Relaxed structures from a DFT study of an adatom of Al on free-standing monolayer antimonene (buckled honeycomb)

They can include metastable forms and reference structures, such as a clean host or a free molecule. Learned potentials proposed many of the starting structures, and made any amorphous part.

A slab (AlSb72, charge +2, net moment 1 μB), relaxed in r2SCAN+rVV10:
73
Lattice="24.4254 0 0 -12.2127 21.153 0 0 0 18" pbc="T T F"
Sb -0.003 0.003 7.325
Sb -2.053 3.797 8.012
Sb 2.05 3.799 8.012
Sb -9.953 17.48 8.007
Sb 9.948 17.478 8.009
Sb -7.9 21.034 8.007
Sb 7.898 21.032 8.009
Sb 18.279 3.549 8.24
Sb 6.145 3.551 8.243
Sb 12.211 14.057 8.239
Sb 10.192 3.507 8.396
Sb 14.231 3.508 8.394
Sb -4.056 7.135 8.443
Sb 4.054 7.134 8.445
Sb 8.132 7.076 8.399
Sb 12.211 7.052 8.385
Sb 16.292 7.076 8.395
Sb 10.151 10.572 8.397
Sb 14.272 10.573 8.395
Sb -8.064 14.075 8.438
Sb 8.061 14.074 8.44
Sb -4.008 21.1 8.44
Sb 4.005 21.099 8.438
Sb -0.001 7.199 8.473
Sb -5.981 17.555 8.466
Sb 5.976 17.554 8.466
Sb -6.062 10.604 8.57
Sb 6.06 10.602 8.573
Sb -0.002 21.102 8.568
Sb -2.019 10.629 8.722
Sb 2.018 10.628 8.723
Sb -4.019 14.091 8.72
Sb 4.016 14.09 8.72
Sb -2.001 17.588 8.719
Sb 1.996 17.588 8.718
Sb -0.002 14.102 8.836
Sb 1.987 1.149 9.055
Sb 22.435 1.149 9.059
Sb 12.21 18.859 9.053
Sb -0.002 4.663 9.798
Sb -8.176 18.823 9.791
Sb 8.171 18.821 9.793
Sb 6.052 1.193 9.86
Sb 18.368 1.193 9.86
Sb 4.059 4.647 9.864
Sb 20.363 4.648 9.863
Sb 10.217 15.313 9.86
Sb 14.206 15.314 9.858
Sb 8.12 4.689 9.972
Sb 12.213 4.711 10.024
Sb 16.304 4.689 9.969
Sb 10.185 8.223 10.027
Sb 14.24 8.223 10.024
Sb 12.212 11.778 9.969
Sb 10.156 1.215 10.102
Sb 14.267 1.215 10.1
Sb 6.129 8.19 10.107
Sb 18.294 8.191 10.103
Sb 8.185 11.751 10.104
Sb 16.239 11.752 10.101
Sb -2.055 8.18 10.198
Sb 2.052 8.18 10.199
Sb -6.158 15.287 10.192
Sb 6.154 15.286 10.194
Sb -4.105 18.842 10.193
Sb 4.1 18.843 10.192
Sb -4.109 11.732 10.329
Sb 4.107 11.731 10.331
Sb -0.002 18.846 10.326
Sb -0.001 11.725 10.426
Sb -2.061 15.292 10.424
Sb 2.058 15.292 10.423
Al 0.001 -0.001 10.675

A slab (AlSb72, charge +2, net moment 1 μB), relaxed in r2SCAN+rVV10:
73
Lattice="24.4254 0 0 -12.2127 21.153 0 0 0 18" pbc="T T F"
Sb 10.363 17.513 7.063
Sb 12.397 13.944 7.857
Sb -9.95 17.54 7.852
Sb -0.111 0.207 7.983
Sb 7.903 14.091 8.004
Sb -8.103 21.148 8.047
Sb 10.196 10.542 8.057
Sb -8.018 14.027 8.094
Sb 6.109 3.541 8.224
Sb 2.024 3.558 8.23
Sb 8.127 7.039 8.229
Sb 14.316 10.513 8.151
Sb 6.071 10.569 8.246
Sb -6.019 17.597 8.151
Sb 10.189 3.516 8.321
Sb 12.23 7.017 8.257
Sb 4.065 7.054 8.302
Sb -6.04 10.525 8.291
Sb -3.994 14.067 8.294
Sb -4.035 21.15 8.256
Sb 22.326 3.509 8.428
Sb -4.05 7.01 8.421
Sb -0.005 7.049 8.356
Sb 16.309 7.013 8.354
Sb -1.999 10.555 8.383
Sb 2.035 10.582 8.366
Sb 0.046 14.102 8.435
Sb -1.99 17.621 8.361
Sb 12.234 0.003 8.467
Sb 14.252 3.5 8.463
Sb 18.299 3.516 8.518
Sb 4.052 14.164 8.452
Sb 2.03 17.643 8.534
Sb 4.067 21.149 8.699
Sb 6.158 17.759 8.864
Sb 8.049 21.035 8.851
Sb 10.23 15.354 9.048
Sb 12.171 18.717 9.038
Al 9.559 17.985 9.49
Sb 14.273 15.261 9.564
Sb 2.022 1.093 9.688
Sb 8.206 11.798 9.706
Sb 12.226 11.751 9.677
Sb -8.138 18.789 9.671
Sb 6.049 1.156 9.8
Sb 10.165 8.279 9.807
Sb 16.286 11.75 9.815
Sb -6.107 15.272 9.815
Sb 4.065 4.677 9.896
Sb 8.108 4.716 9.898
Sb 6.121 8.236 9.903
Sb 14.227 8.254 9.891
Sb -4.11 18.804 9.893
Sb 10.108 1.195 9.989
Sb 22.536 1.151 10.045
Sb 0.019 4.68 9.959
Sb 12.16 4.745 9.989
Sb -2.022 8.221 10.033
Sb 2.042 8.218 9.98
Sb 18.31 8.235 9.995
Sb 0.007 11.737 10.042
Sb 4.096 11.74 9.978
Sb -4.074 11.75 9.967
Sb -2.053 15.278 10.003
Sb 20.346 4.713 10.12
Sb 16.244 4.751 10.09
Sb 6.2 15.16 10.069
Sb 2.015 15.275 10.14
Sb -0.069 18.81 10.1
Sb 14.158 1.226 10.192
Sb 18.248 1.306 10.32
Sb 3.92 18.797 10.331
Sb 7.716 19.051 10.937

A slab (AlSb72, charge +2, net moment 1 μB), relaxed in r2SCAN+rVV10:
73
Lattice="24.4254 0 0 -12.2127 21.153 0 0 0 18" pbc="T T F"
Sb 0.226 0.129 7.395
Sb 20.118 0.135 7.373
Sb 10.176 17.363 7.393
Sb 2.044 3.64 8.223
Sb 18.296 3.648 8.212
Sb -2.041 3.845 8.183
Sb 8.047 14.036 8.227
Sb 12.303 14.036 8.239
Sb -9.908 17.472 8.215
Sb 5.83 17.473 8.187
Sb -8.043 21.107 8.239
Sb 3.956 21.112 8.213
Sb 6.12 3.538 8.374
Sb 10.17 3.513 8.444
Sb 14.219 3.543 8.367
Sb 8.122 7.063 8.441
Sb 12.22 7.064 8.446
Sb 10.174 10.558 8.378
Sb 4.04 7.1 8.53
Sb 16.301 7.103 8.538
Sb 6.05 10.581 8.533
Sb 14.295 10.58 8.549
Sb -4.051 21.11 8.546
Sb -0.034 21.112 8.537
Sb -4.057 7.154 8.64
Sb -0.029 7.151 8.636
Sb 3.971 14.079 8.639
Sb 1.957 17.564 8.641
Sb -8.053 14.076 8.663
Sb -6.041 17.563 8.663
Sb 22.378 1.065 8.844
Sb -6.069 10.607 8.801
Sb 1.984 10.607 8.784
Sb -2.043 17.58 8.8
Sb 8.236 18.867 8.846
Sb -2.044 10.615 8.913
Sb -4.05 14.09 8.926
Sb -0.037 14.09 8.914
Sb 12.104 18.861 8.866
Sb 1.886 1.099 9.536
Sb 18.453 1.1 9.512
Sb 10.171 15.443 9.536
Sb 6.039 1.2 10.014
Sb 14.306 1.199 9.999
Sb 0.02 4.624 9.992
Sb 4.049 4.643 10.003
Sb 16.292 4.64 9.999
Sb 20.318 4.623 9.988
Sb 8.182 11.799 10.007
Sb 12.159 11.797 10.017
Sb 6.185 15.298 9.996
Sb 14.158 15.294 10.019
Sb -8.203 18.872 10.02
Sb 4.122 18.874 9.99
Sb 10.173 1.216 10.146
Sb 8.125 4.7 10.05
Sb 12.215 4.698 10.05
Sb 6.13 8.213 10.137
Sb 10.169 8.239 10.053
Sb 14.209 8.208 10.148
Sb 2.065 8.178 10.293
Sb 18.277 8.174 10.304
Sb 16.215 11.747 10.317
Sb 4.128 11.751 10.295
Sb -4.101 18.865 10.315
Sb 0.025 18.864 10.303
Sb -2.041 8.167 10.396
Sb -6.165 15.311 10.42
Sb 2.085 15.312 10.398
Sb 0.026 11.737 10.539
Sb -4.106 11.735 10.551
Sb -2.039 15.315 10.55
Al 10.16 19.99 10.627

A slab (AlSb72, net moment 1 μB), relaxed in r2SCAN+rVV10:
73
Lattice="24.4254 0 0 -12.2127 21.153 0 0 0 18" pbc="T T F"
Sb 0.407 0.233 7.211
Sb 2.064 3.692 8.155
Sb -7.983 21.096 8.158
Sb 8.196 0.013 8.326
Sb 6.166 3.561 8.254
Sb -0.019 7.022 8.31
Sb 20.355 6.997 8.321
Sb 4.107 7.095 8.324
Sb -2.019 10.573 8.277
Sb 18.305 10.569 8.268
Sb -4.066 14.12 8.277
Sb 16.237 14.132 8.322
Sb -6.142 17.628 8.312
Sb 10.225 3.529 8.407
Sb 16.276 7.011 8.389
Sb 8.167 7.093 8.406
Sb 12.213 7.052 8.433
Sb 2.058 10.6 8.377
Sb 14.208 10.593 8.389
Sb 0.037 14.125 8.411
Sb -2.005 17.639 8.378
Sb 12.257 0.002 8.504
Sb 14.283 3.498 8.541
Sb 6.129 10.616 8.502
Sb 10.17 10.623 8.539
Sb 4.105 14.143 8.629
Sb 2.087 17.639 8.63
Sb 22.414 3.286 8.667
Sb 18.342 3.433 8.654
Sb 12.144 14.172 8.655
Sb 14.052 17.77 8.669
Sb 8.131 14.137 8.76
Sb 4.094 21.128 8.762
Sb 6.155 17.656 8.942
Sb 10.156 17.664 9.11
Sb 8.158 21.119 9.111
Sb 2.004 1.158 9.425
Al 11.725 20.871 9.604
Sb 6.129 1.212 9.875
Sb 4.112 4.705 9.873
Sb -2.047 8.231 9.912
Sb 2.022 8.203 9.93
Sb 18.341 8.24 9.925
Sb -4.076 11.751 9.87
Sb 16.306 11.766 9.925
Sb -6.108 15.267 9.913
Sb -4.099 18.806 9.931
Sb 10.158 1.18 10.033
Sb 0.103 4.697 9.972
Sb 8.141 4.702 9.964
Sb 6.1 8.209 10.031
Sb 14.272 8.242 10.01
Sb -0.027 11.73 9.964
Sb -2.069 15.267 9.964
Sb -8.094 18.896 9.975
Sb 12.21 4.718 10.077
Sb 16.29 4.753 10.14
Sb 20.414 4.763 10.104
Sb 10.19 8.218 10.076
Sb 4.039 11.705 10.114
Sb 12.259 11.733 10.139
Sb 14.332 15.299 10.106
Sb -0.057 18.801 10.116
Sb 14.19 1.195 10.227
Sb 8.129 11.694 10.225
Sb 1.978 15.245 10.181
Sb 6.064 15.211 10.413
Sb 3.992 18.8 10.414
Sb 18.215 1.228 10.475
Sb 10.169 15.165 10.473
Sb 8.081 18.769 10.738
Sb 22.225 1.367 10.787
Sb 12.296 18.565 10.789

A slab (AlSb72, net moment 1 μB), relaxed in r2SCAN+rVV10:
73
Lattice="24.4254 0 0 -12.2127 21.153 0 0 0 18" pbc="T T F"
Sb -9.961 17.54 7.171
Sb -6.023 17.63 7.338
Sb 10.253 17.57 7.269
Sb 16.32 14.002 7.413
Sb 4.034 0.051 7.469
Sb -4.001 14.04 7.548
Sb 8.174 0.028 7.552
Sb 12.173 14.064 7.623
Sb -1.952 17.628 7.622
Sb 6.083 3.579 7.694
Sb 18.358 10.484 7.712
Sb 14.234 10.553 7.703
Sb 24.271 0.097 7.83
Sb 10.186 3.559 7.774
Sb 8.114 7.094 7.833
Sb 12.202 7.055 7.833
Sb 10.153 10.612 7.831
Sb 12.266 0.021 7.895
Sb 1.971 3.554 7.864
Sb 16.283 7.014 7.912
Sb 4.051 7.08 7.913
Sb -1.994 10.513 7.86
Sb 0.074 14.079 7.869
Sb 14.261 3.505 8.023
Sb -0.029 7 8.012
Sb 20.372 6.953 8.039
Sb 2.049 10.564 7.986
Sb 6.092 10.628 8.001
Sb 7.975 14.18 8.026
Sb 2.064 17.647 8.056
Sb 22.301 3.413 8.235
Sb 18.301 3.495 8.235
Sb 4.089 14.162 8.177
Sb 4.103 21.144 8.398
Sb 6.153 17.731 8.695
Sb 8.015 20.995 8.747
Sb -8.094 18.75 8.926
Sb -6.114 15.301 8.994
Sb 14.347 15.336 8.974
Sb 12.365 18.648 8.962
Sb -4.093 18.78 9.097
Sb 6.078 1.125 9.153
Sb 16.316 11.784 9.218
Sb 10.246 15.43 9.218
Sb 2.092 1.085 9.296
Sb 10.086 1.171 9.337
Sb -4.095 11.79 9.308
Sb -2.097 15.293 9.266
Sb 4.09 4.66 9.432
Sb 8.11 4.688 9.373
Sb 10.17 8.252 9.442
Sb 14.226 8.284 9.429
Sb 12.264 11.79 9.356
Sb 12.143 4.731 9.491
Sb 6.115 8.215 9.533
Sb 18.299 8.263 9.503
Sb -0.037 11.755 9.526
Sb -0.123 18.795 9.464
Sb -2.045 8.248 9.601
Sb 2.033 8.198 9.591
Sb 8.2 11.774 9.562
Sb 14.106 1.215 9.725
Sb 0.031 4.654 9.651
Sb 16.207 4.778 9.679
Sb 4.048 11.724 9.669
Sb 1.933 15.29 9.665
Sb 20.327 4.726 9.827
Al 9.75 18.258 9.765
Sb 22.549 1.079 9.901
Sb 6.099 15.165 9.95
Sb 3.835 18.774 9.984
Sb 18.196 1.332 10.096
Sb 7.492 19.064 10.829

A slab (AlSb72, charge +1), relaxed in r2SCAN+rVV10:
73
Lattice="24.4254 0 0 -12.2127 21.153 0 0 0 18" pbc="T T F"
Sb 10.275 17.568 7.016
Sb 12.384 13.951 7.773
Sb -9.963 17.55 7.773
Sb 4.088 0.006 7.967
Sb 24.269 0.24 7.963
Sb 10.179 10.554 7.967
Sb 7.854 14.113 7.962
Sb 6.093 3.548 8.127
Sb 8.113 7.047 8.128
Sb 14.313 10.514 8.147
Sb -8.024 14.031 8.097
Sb -6.024 17.598 8.145
Sb 1.982 3.582 8.189
Sb 12.236 7.018 8.232
Sb 4.023 7.076 8.239
Sb 6.029 10.59 8.187
Sb -4.034 21.146 8.23
Sb 10.197 3.511 8.286
Sb 16.309 7.01 8.441
Sb -0.044 7.067 8.413
Sb -6.051 10.529 8.379
Sb 1.998 10.602 8.411
Sb -4.005 14.073 8.377
Sb -1.99 17.622 8.437
Sb 12.244 0 8.546
Sb 14.262 3.494 8.548
Sb 22.298 3.524 8.518
Sb 20.355 7.018 8.545
Sb -2.025 10.567 8.49
Sb 0.026 14.114 8.542
Sb 4.025 14.178 8.515
Sb 18.293 3.515 8.666
Sb 2.029 17.652 8.662
Sb 16.28 -0.001 8.851
Sb 10.216 15.359 8.936
Sb 6.137 17.77 8.945
Sb 12.159 18.724 8.936
Sb 8.031 21.05 8.946
Sb 14.241 15.279 9.492
Al 9.591 17.963 9.499
Sb 2.024 1.102 9.616
Sb 8.197 11.794 9.614
Sb 12.195 11.763 9.598
Sb -8.163 18.808 9.597
Sb 6.036 1.17 9.71
Sb 10.144 8.286 9.71
Sb 4.073 4.68 9.8
Sb 8.097 4.724 9.793
Sb 6.122 8.231 9.8
Sb 16.25 11.768 9.832
Sb -6.139 15.293 9.831
Sb 14.196 8.264 9.896
Sb -4.133 18.824 9.894
Sb 10.086 1.21 9.975
Sb 0.042 4.678 9.982
Sb 12.134 4.757 9.977
Sb 2.06 8.21 9.975
Sb 4.11 11.723 9.979
Sb 22.557 1.14 10.087
Sb -2.018 8.224 10.124
Sb 18.289 8.245 10.091
Sb 0.009 11.735 10.122
Sb -4.093 11.762 10.055
Sb 6.218 15.145 10.086
Sb -2.069 15.289 10.087
Sb 20.354 4.716 10.238
Sb 16.227 4.759 10.191
Sb 2.02 15.265 10.234
Sb -0.081 18.818 10.187
Sb 14.143 1.232 10.292
Sb 18.264 1.298 10.46
Sb 3.933 18.784 10.459
Sb 7.767 19.016 10.984

A slab (AlSb72, charge +1), relaxed in r2SCAN+rVV10:
73
Lattice="24.4254 0 0 -12.2127 21.153 0 0 0 18" pbc="T T F"
Sb 10.555 17.411 7.021
Sb 12.267 13.975 7.558
Sb -10.042 17.644 7.559
Sb -8.042 14.04 7.736
Sb 4.08 0.012 7.78
Sb 14.301 10.518 7.84
Sb 10.175 10.559 7.781
Sb -6.034 17.609 7.822
Sb 24.312 0.133 7.93
Sb 6.089 3.546 7.895
Sb 10.193 3.52 7.944
Sb 12.238 7.037 7.927
Sb 8.118 7.056 7.895
Sb 7.973 14.132 7.912
Sb -4.047 21.142 7.908
Sb 1.991 3.556 8.049
Sb 6.059 10.596 8.031
Sb -3.99 14.062 8.038
Sb 16.333 7.017 8.128
Sb 4.039 7.067 8.052
Sb -6.035 10.518 8.057
Sb -1.983 17.603 8.091
Sb 0.028 21.139 8.144
Sb 14.278 3.515 8.162
Sb -0.022 7.045 8.233
Sb -1.998 10.549 8.231
Sb 2.027 10.591 8.214
Sb 20.383 6.993 8.322
Sb 0.063 14.102 8.283
Sb 18.335 3.518 8.412
Sb 22.332 3.485 8.41
Sb 4.076 14.171 8.373
Sb 2.052 17.621 8.375
Sb 16.289 0.001 8.487
Al 8.729 18.465 8.502
Sb 6.155 17.706 9.045
Sb 10.28 15.379 9.06
Sb 12.176 18.659 9.066
Sb 8.099 21.07 9.063
Sb 14.245 15.279 9.171
Sb 12.231 11.763 9.359
Sb -8.138 18.779 9.353
Sb 2.078 1.095 9.505
Sb 6.079 1.162 9.468
Sb 8.13 4.708 9.522
Sb 10.172 8.258 9.475
Sb 8.227 11.756 9.493
Sb 16.264 11.783 9.486
Sb -6.14 15.28 9.472
Sb 10.111 1.201 9.611
Sb 4.106 4.674 9.615
Sb 12.153 4.743 9.624
Sb 6.146 8.213 9.608
Sb 14.216 8.264 9.585
Sb -4.115 18.809 9.558
Sb -4.093 11.769 9.739
Sb 0.072 4.685 9.845
Sb 2.079 8.205 9.788
Sb 18.29 8.257 9.801
Sb 4.118 11.701 9.817
Sb -2.073 15.289 9.765
Sb -0.085 18.834 9.828
Sb 14.125 1.242 9.883
Sb 16.211 4.756 9.863
Sb -2.012 8.232 9.905
Sb 0.01 11.736 9.883
Sb 6.253 15.039 10.026
Sb 2.013 15.277 10.015
Sb 22.671 1.158 10.053
Sb 20.346 4.718 10.057
Sb 18.138 1.319 10.222
Sb 3.849 18.88 10.201
Sb 8.029 18.857 10.979

A slab (AlSb72, charge +1), relaxed in r2SCAN+rVV10:
73
Lattice="24.4254 0 0 -12.2127 21.153 0 0 0 18" pbc="T T F"
Sb -0.186 1.046 7.14
Sb -3.956 6.998 7.603
Sb 16.293 7.002 7.567
Sb -6.059 10.552 7.615
Sb 4.037 0.001 7.681
Sb 12.204 7.046 7.725
Sb 14.225 10.603 7.665
Sb -4.069 14.141 7.716
Sb 16.259 14.121 7.694
Sb -6.163 17.668 7.743
Sb 8.089 0.023 7.77
Sb 10.223 3.533 7.787
Sb 14.294 3.46 7.808
Sb -1.984 10.588 7.781
Sb -2.02 17.635 7.828
Sb 18.338 3.316 7.885
Sb 6.145 3.621 7.882
Sb 8.143 7.094 7.922
Sb 10.164 10.618 7.899
Sb 0.034 14.113 7.927
Sb -0.022 21.126 7.883
Sb 0.023 6.997 8.026
Sb 2.063 10.579 7.986
Sb 6.13 10.625 8.014
Sb 12.138 14.176 7.991
Sb 2.213 3.85 8.082
Sb 4.133 7.114 8.073
Sb 4.082 14.136 8.12
Sb 2.079 17.624 8.099
Sb 14.068 17.743 8.088
Sb 8.124 14.155 8.152
Sb 4.082 21.076 8.168
Sb 6.152 17.673 8.417
Sb 10.129 17.704 8.564
Sb 20.43 0.008 8.841
Sb -1.67 3.042 8.766
Sb 1.912 1.248 9.153
Sb 18.345 8.143 9.184
Sb 14.314 8.222 9.245
Sb 20.394 4.691 9.28
Sb 16.329 4.766 9.343
Sb 16.319 11.713 9.253
Sb -4.101 11.759 9.304
Sb -6.138 15.285 9.328
Sb 6.027 1.193 9.382
Sb 10.114 1.195 9.424
Sb 12.273 4.721 9.385
Sb -2.128 8.248 9.42
Sb -2.096 15.276 9.44
Sb -4.119 18.815 9.379
Sb -8.126 18.895 9.438
Sb 8.247 4.7 9.479
Sb 10.262 8.227 9.462
Sb -0.042 11.745 9.527
Sb 12.289 11.722 9.454
Sb 14.325 15.248 9.48
Al 11.64 20.937 9.454
Sb 14.154 1.205 9.558
Sb 2.033 8.252 9.645
Sb 6.192 8.289 9.645
Sb 8.188 11.729 9.645
Sb -0.075 18.814 9.558
Sb 4.317 4.801 9.729
Sb 4.073 11.731 9.662
Sb 1.971 15.255 9.688
Sb 10.186 15.159 9.847
Sb 18.111 1.288 9.903
Sb 0.253 4.837 9.893
Sb 6.083 15.206 9.858
Sb 3.974 18.799 9.887
Sb 12.321 18.506 10.232
Sb 8.061 18.698 10.284
Sb 22.092 1.23 10.86

A slab (AlSb72, charge +1), relaxed in HSE06:
73
Lattice="24.4802 0 0 -12.2401 21.2005 0 0 0 18" pbc="T T F"
Sb 10.296 17.611 6.991
Sb 12.442 13.974 7.807
Sb -9.958 17.572 7.81
Sb -0.141 0.242 7.971
Sb 10.221 10.568 8.004
Sb 7.878 14.136 7.975
Sb -8.119 21.197 8.011
Sb 6.128 3.545 8.17
Sb 2.001 3.584 8.208
Sb 8.152 7.053 8.167
Sb 14.365 10.533 8.215
Sb 6.055 10.61 8.211
Sb -8.021 14.056 8.177
Sb -6.018 17.628 8.23
Sb 12.282 7.024 8.3
Sb 4.047 7.086 8.261
Sb -4.023 21.182 8.315
Sb 10.24 3.508 8.361
Sb -0.034 7.08 8.448
Sb 22.36 3.527 8.55
Sb 16.359 7.02 8.521
Sb -6.05 10.549 8.461
Sb 2.012 10.625 8.453
Sb -4 14.102 8.472
Sb -1.981 17.657 8.543
Sb 14.309 3.494 8.635
Sb 20.411 7.03 8.607
Sb -2.019 10.59 8.558
Sb 0.036 14.144 8.622
Sb 4.044 14.207 8.562
Sb 0.046 21.191 8.646
Sb 18.343 3.517 8.735
Sb 2.043 17.689 8.751
Sb 10.251 15.403 8.892
Sb 12.187 18.755 8.891
Sb 4.089 21.193 8.928
Sb 6.167 17.81 8.993
Sb 8.06 21.087 8.987
Sb 14.281 15.31 9.533
Al 9.63 17.997 9.492
Sb 2.036 1.101 9.624
Sb 8.227 11.819 9.624
Sb 12.229 11.79 9.629
Sb -8.179 18.848 9.638
Sb 10.177 8.301 9.745
Sb 6.058 1.171 9.754
Sb 4.092 4.687 9.811
Sb 8.124 4.733 9.832
Sb 6.148 8.245 9.811
Sb 16.298 11.788 9.899
Sb -6.142 15.323 9.909
Sb 0.059 4.679 9.994
Sb 12.174 4.765 10.042
Sb 2.083 8.219 9.991
Sb 14.239 8.28 9.956
Sb 4.138 11.741 10.002
Sb -4.133 18.863 9.976
Sb 22.628 1.132 10.094
Sb 10.122 1.211 10.052
Sb -4.085 11.778 10.127
Sb 6.256 15.172 10.102
Sb -2.002 8.231 10.165
Sb 18.349 8.255 10.154
Sb 0.03 11.749 10.172
Sb -2.055 15.313 10.172
Sb 20.424 4.716 10.277
Sb 16.282 4.764 10.26
Sb 2.049 15.287 10.294
Sb -0.064 18.853 10.278
Sb 14.197 1.228 10.37
Sb 18.332 1.287 10.51
Sb 3.973 18.817 10.519
Sb 7.823 19.042 11.009

A slab (AlSb72, charge +1), relaxed in HSE06:
73
Lattice="24.4802 0 0 -12.2401 21.2005 0 0 0 18" pbc="T T F"
Sb -0.218 1.175 7.14
Sb 16.324 7.007 7.526
Sb -3.948 6.999 7.614
Sb -6.073 10.564 7.561
Sb 14.244 10.61 7.606
Sb 16.286 14.146 7.607
Sb 4.024 0.034 7.673
Sb 12.211 7.05 7.727
Sb -4.083 14.165 7.664
Sb -6.183 17.719 7.687
Sb 8.091 0.036 7.785
Sb 10.221 3.544 7.831
Sb 14.312 3.463 7.794
Sb -1.99 10.595 7.79
Sb -2.04 17.678 7.798
Sb 18.387 3.318 7.854
Sb 10.165 10.62 7.894
Sb 0.021 14.131 7.908
Sb 12.152 14.191 7.903
Sb -0.04 21.18 7.879
Sb 6.137 3.644 7.976
Sb 8.139 7.1 8.006
Sb 2.062 10.581 8.047
Sb 14.097 17.773 7.982
Sb 0.026 7.01 8.132
Sb 6.128 10.623 8.069
Sb 4.075 14.146 8.105
Sb 8.121 14.159 8.104
Sb 2.063 17.659 8.06
Sb 4.076 21.122 8.129
Sb 2.209 3.895 8.193
Sb 4.136 7.123 8.204
Sb 6.145 17.704 8.354
Sb 10.123 17.727 8.458
Sb 20.476 0.008 8.803
Sb -1.67 3.066 8.857
Sb 18.375 8.16 9.131
Sb 1.891 1.26 9.153
Sb 14.348 8.239 9.194
Sb 16.346 11.74 9.165
Sb -6.172 15.317 9.24
Sb 20.425 4.687 9.287
Sb 16.37 4.768 9.295
Sb -4.132 11.787 9.253
Sb -4.147 18.844 9.342
Sb 6.018 1.174 9.401
Sb 10.129 1.186 9.434
Sb 12.305 4.727 9.384
Sb -2.162 8.274 9.449
Sb 12.316 11.753 9.385
Sb -2.12 15.308 9.389
Sb 14.341 15.281 9.373
Sb -8.172 18.925 9.361
Al 11.628 20.983 9.379
Sb 14.186 1.202 9.531
Sb 8.264 4.7 9.548
Sb 10.295 8.248 9.478
Sb -0.063 11.781 9.529
Sb -0.086 18.847 9.52
Sb 8.209 11.763 9.636
Sb 1.963 15.291 9.647
Sb 2.025 8.284 9.743
Sb 6.211 8.317 9.735
Sb 4.073 11.772 9.688
Sb 10.204 15.192 9.748
Sb 4.324 4.805 9.846
Sb 6.093 15.243 9.799
Sb 3.975 18.832 9.826
Sb 18.148 1.277 9.85
Sb 0.243 4.857 10.002
Sb 12.324 18.534 10.098
Sb 8.077 18.72 10.195
Sb 22.123 1.172 10.86

A slab (AlSb72, net moment 1 μB), relaxed in HSE06:
73
Lattice="24.4802 0 0 -12.2401 21.2005 0 0 0 18" pbc="T T F"
Sb 0.438 0.26 7.218
Sb 2.074 3.717 8.234
Sb -7.986 21.139 8.23
Sb 8.215 0.002 8.437
Sb 6.179 3.568 8.355
Sb -0.02 7.053 8.449
Sb 4.109 7.114 8.441
Sb 18.358 10.598 8.438
Sb 16.296 14.153 8.449
Sb -6.142 17.657 8.445
Sb 10.242 3.534 8.495
Sb 16.321 7.04 8.491
Sb 20.405 7.036 8.452
Sb 8.181 7.103 8.497
Sb 12.244 7.069 8.514
Sb -2.029 10.6 8.466
Sb 2.048 10.619 8.52
Sb 14.257 10.613 8.491
Sb -4.074 14.143 8.465
Sb -2.019 17.664 8.517
Sb 14.31 3.512 8.594
Sb 6.132 10.628 8.581
Sb 10.196 10.636 8.595
Sb 0.019 14.144 8.564
Sb 0.031 21.196 8.578
Sb 22.464 3.314 8.715
Sb 18.382 3.457 8.685
Sb 4.094 14.161 8.691
Sb 12.185 14.19 8.684
Sb 2.072 17.665 8.69
Sb 14.103 17.797 8.711
Sb 8.144 14.153 8.763
Sb 4.09 21.176 8.762
Sb 6.162 17.691 8.92
Sb 10.182 17.699 9.084
Sb 8.179 21.169 9.085
Sb 2.011 1.161 9.449
Al 11.731 20.908 9.584
Sb 6.137 1.21 9.958
Sb 4.117 4.709 9.961
Sb 8.162 4.712 10.049
Sb -8.128 18.943 10.046
Sb 10.188 1.185 10.114
Sb 0.101 4.69 10.051
Sb 12.243 4.725 10.138
Sb -2.051 8.235 10.062
Sb 2.033 8.216 10.058
Sb 6.121 8.23 10.117
Sb 10.215 8.24 10.14
Sb 18.375 8.246 10.054
Sb 14.298 8.255 10.095
Sb -4.088 11.773 10.053
Sb -0.018 11.757 10.124
Sb 16.329 11.791 10.053
Sb -6.134 15.307 10.058
Sb -2.067 15.307 10.122
Sb -4.108 18.853 10.054
Sb 16.327 4.747 10.188
Sb 20.453 4.752 10.163
Sb 4.063 11.74 10.2
Sb 12.276 11.766 10.188
Sb 14.342 15.337 10.16
Sb -0.042 18.849 10.197
Sb 14.236 1.193 10.254
Sb 8.152 11.732 10.256
Sb 2 15.289 10.264
Sb 6.091 15.258 10.407
Sb 4.019 18.846 10.406
Sb 18.26 1.215 10.452
Sb 10.183 15.207 10.451
Sb 8.101 18.81 10.69
Sb 22.261 1.35 10.782
Sb 12.301 18.603 10.778
